Within HSE12s, the (001) surface of MgLa2 in Cmcm (11.4 Å film) (remark: doubtful: the cells may differ in a second way, such as a distortion that only some of them made, so their differences needn't come from the stated change) is found to have a WF of 3.1 eV.
Cl$_{\mathrm{O}}$ (site 2 of 3) in double perovskite Sr$_{2}$ScNbO$_{6}$ in P2$_{1}$/c, No. 14 (1 out of 24) was studied in HSE06 (remark: doubtful: the cells may differ in a second way, such as a distortion that only some of them made, so their differences needn't come from the stated change), where its theoretical largest energy gap near the Fermi level equals 4.348 eV.
Neutral In$_{\mathrm{Bi}}$ in indium bismuthide in I4/m, No. 87 (In-rich limit, 24-atom supercell) was studied in PET-OMAD-S (machine-learned potential), where its energy of formation equals 0.2 eV.
The (11$\bar{2}$0) surface of Pd$_{2}$NiSn$_{4}$ in R$\bar{3}$m, No. 166 (10.5 Å thick film) was studied in PBEsol, where its density of electronic states g(E) within roughly 0.2 eV on either side of the Fermi level equals 0.517 states/eV per atom.
The (110) surface of CrMn2C in Cmcm (10.1 Å film) was studied in PBEsol (remark: doubtful), where its E$_{surf}$ equals 4.0 J m⁻².
The (110) surface of La3Ag4Sn2Ge2 in C2/m (6.5 Å film) was studied in HSE06, where its density of electronic states g(E) within roughly 0.2 eV on either side of the Fermi level equals 0.575 states/eV per atom.
A 2D sheet of Tl$_{5}$InS$_{4}$ in C2/m, No. 12 (1L) was studied in HSEsol, where its theoretical smallest direct gap equals 1.773 eV.
VPt4 in I4/m was studied in WC, where its density of electronic states g(E) within roughly 0.2 eV on either side of the Fermi level equals 1.211 states/eV per atom.
Within r2SCAN+rVV10, neutral Cu$_{\mathrm{i}}$ in CaCuAl in I4/mmm, No. 139 (vs. pure elements, 30 atoms/cell) is found to have an energy of formation of 0.8 eV.
Within r2SCAN, the (100) surface of Mg$_{2}$Ir$_{2}$Si in P4/mbm, No. 127 (12.2 Å thick film) is found to have a density of electronic states g(E) within roughly 0.2 eV on either side of the Fermi level of 0.403 states/eV per atom.
Within r2SCAN+D3(BJ), I$_{\mathrm{Te}}$ (site 4 of 5) in HfSeTe in Cm, No. 8 (1 out of 10) is found to have an a-axis length of 33.38 angstrom, a cell length b of 3.856 angstrom, a cell parameter along the c axis of 6.590 angstrom, a mean dopant-site bond length (CN = 3) of 2.995 angstrom and a per-atom volume change ΔV/V$_{0}$ of -0.049 %.
Within HSEsol, Si$_{5}$C in P$\bar{4}$m2, No. 115 is found to have a density of electronic states g(E) within roughly 0.4 eV on either side of the Fermi level of 0.019 states/eV per atom.